DFT results

| Formula | Space group | Method | Density of states N(E) averaged over approximately E_F ± 0.2 eV [states/eV per atom] | avg. Fermi velocity v_F [10⁵ m/s] |
|---|---|---|---|---|
| TaTiCN | #160 | r2SCAN | 0.317 | 7.007 |